First-principles data

We ran HSE06 with spin–orbit coupling on hole carriers in Ba$_3$SiO in Imma, No. 74 and found that its maximum power factor divided by relaxation time at 300 K with a Seebeck coefficient magnitude of at least 100 μV/K is 3.8 ×10¹⁰ W/(m K² s) and its maximum power factor divided by relaxation time at 600 K with a Seebeck coefficient magnitude of at least 100 μV/K is 22 ×10¹⁰ W/(m K² s).
We ran HSE06 with spin–orbit coupling on hole carriers in ZrCoCuS$_4$ in Imma, No. 74 and found that its peak τ-scaled power factor σS²/τ at 300 K is 12 ×10¹⁰ W/(m K² s), its peak τ-scaled power factor σS²/τ at 600 K is 32 ×10¹⁰ W/(m K² s) and its peak τ-scaled power factor σS²/τ at 900 K is 53 ×10¹⁰ W/(m K² s).
When hole carriers in sodium tellurate(VI) (Na$_2$TeO$_4$) in Pbcn, No. 60 is calculated with r2SCAN with spin–orbit coupling (remark: The holes are so heavy that they may hop rather than move in bands, which the calculation assumes), the peak τ-scaled power factor σS²/τ at 300 K is 7.5 ×10¹⁰ W/(m K² s), the peak τ-scaled power factor σS²/τ at 600 K is 7.4 ×10¹⁰ W/(m K² s) and the peak τ-scaled power factor σS²/τ at 900 K is 5.9 ×10¹⁰ W/(m K² s).
When hole carriers in Ta$_7$Cu$_3$O$_{19}$ in P6$_3$/m, No. 176 is calculated with DFT-HSE06, the peak τ-scaled power factor σS²/τ at 300 K is 9.1 ×10¹⁰ W/(m K² s), the peak τ-scaled power factor σS²/τ at 600 K is 15 ×10¹⁰ W/(m K² s) and the peak τ-scaled power factor σS²/τ at 900 K is 17 ×10¹⁰ W/(m K² s).
When hole carriers in TRHSe (Rb$_3$HSe$_2$O$_8$) in C2/c, No. 15 is calculated with r2SCAN with spin–orbit coupling (remark: The holes are so heavy that they may hop rather than move in bands, which the calculation assumes), the peak τ-scaled power factor σS²/τ at 300 K is 5.5 ×10¹⁰ W/(m K² s), the peak τ-scaled power factor σS²/τ at 600 K is 6.6 ×10¹⁰ W/(m K² s) and the peak τ-scaled power factor σS²/τ at 900 K is 6.1 ×10¹⁰ W/(m K² s).
We ran HSE06 with spin–orbit coupling on electrons in Na2GeS3 in P21/c and found that its peak τ-scaled power factor σS²/τ at 300 K is 8.0 ×10¹⁰ W/(m K² s), its peak τ-scaled power factor σS²/τ at 600 K is 14 ×10¹⁰ W/(m K² s) and its peak τ-scaled power factor σS²/τ at 900 K is 17 ×10¹⁰ W/(m K² s).
When hole carriers in 4H-cadmium dibromide is calculated with HSE06 with spin–orbit coupling, the peak τ-scaled power factor σS²/τ at 300 K is 22 ×10¹⁰ W/(m K² s), the peak τ-scaled power factor σS²/τ at 600 K is 34 ×10¹⁰ W/(m K² s) and the peak τ-scaled power factor σS²/τ at 900 K is 40 ×10¹⁰ W/(m K² s).
We ran r2SCAN with spin–orbit coupling on hole carriers in Mg$_4$Bi$_2$O$_9$ in P$\bar{3}$c1, No. 165 and found that its peak τ-scaled power factor σS²/τ at 300 K is 20 ×10¹⁰ W/(m K² s), its peak τ-scaled power factor σS²/τ at 600 K is 24 ×10¹⁰ W/(m K² s) and its peak τ-scaled power factor σS²/τ at 900 K is 23 ×10¹⁰ W/(m K² s).
We ran r2SCAN with spin–orbit coupling on conduction electrons in PtSi$_3$P$_2$ in P1, No. 1 (remark: The undoped crystal's own electrons and holes change the coefficient by 10 μV/K or more up to 10¹⁸ per cm³ at 900 K, and the second set's often at heavier doping and lower temperature too. Those values hang on the gap, and on giving electrons and holes the same relaxation time. r2SCAN usually makes a gap too narrow. HSE06 gives these bands a gap of 1.00 eV) and found that its peak τ-scaled power factor σS²/τ at 600 K is 44 ×10¹⁰ W/(m K² s) and its peak τ-scaled power factor σS²/τ at 900 K is 70 ×10¹⁰ W/(m K² s).
When hole carriers in BiSbTe$_3$ in P2/m, No. 10 is calculated with r2SCAN with spin–orbit coupling (remark: The undoped crystal's own electrons and holes change the coefficient by 10 μV/K or more up to 10¹⁹ per cm³ at 300 K, up to 10²⁰ at 600 K and up to 10²⁰ at 900 K, and the second set's often at heavier doping and lower temperature too. Those values hang on the gap, and on giving electrons and holes the same relaxation time. r2SCAN usually makes a gap too narrow. HSE06 gives these bands a gap of 0.12 eV), the peak τ-scaled power factor σS²/τ at 900 K is 54 ×10¹⁰ W/(m K² s).
We ran HSE06 with spin–orbit coupling on hole carriers in Al$_2$MgSi$_6$O$_{16}$ in P1, No. 1 (remark: The holes are so heavy that they may hop rather than move in bands, which the calculation assumes) and found that its peak τ-scaled power factor σS²/τ at 300 K is 3.1 ×10¹⁰ W/(m K² s) and its peak τ-scaled power factor σS²/τ at 600 K is 3.1 ×10¹⁰ W/(m K² s).
When conduction electrons in NiMoP$_2$ in P6$_3$/mmc, No. 194 is calculated with r2SCAN with spin–orbit coupling (remark: The undoped crystal's own electrons and holes change the coefficient by 10 μV/K or more up to 10²¹ per cm³ at 300 K, up to 10²¹ at 600 K and up to 10²¹ at 900 K, and the second set's often at heavier doping and lower temperature too. Those values hang on the overlap, and on giving electrons and holes the same relaxation time. r2SCAN can close a real gap. HSE06 gives these bands no gap), the peak τ-scaled power factor σS²/τ at 600 K is 0.89 ×10¹⁰ W/(m K² s) and the peak τ-scaled power factor σS²/τ at 900 K is 2.1 ×10¹⁰ W/(m K² s).